r²SCAN predicts that orthorhombic CaAu$_{2}$Al$_{5}$ [#71] has an atomic volume of 18.8 Å³ per atom. r²SCAN predicts that cubic HfMoZn$_{4}$ [#216] has an atomic volume of 14.7 Å³ per atom.